Calculated properties

Calculations on an O atom (bonded to 1 In, 1 Ga and 1 Zn; 3.79 Å from the defect) at an O vacancy holding two H (charge +2; as one H on metal and a hydroxyl; the missing O was bonded to 1 In, 1 Ga and 1 Zn; nearest metals In at 2.0 Å, Ga at 2.0 Å, Zn at 2.5 Å, Zn at 2.9 Å and Ga at 2.9 Å) in amorphous InGaZnO4 (cooled at 3 K/ps) with HSE06 on r²SCAN geometries (remark: such values missed their lab check; a learned potential made the glass) yield a quadrupole coupling C_Q of ¹⁷O of 3.42 MHz.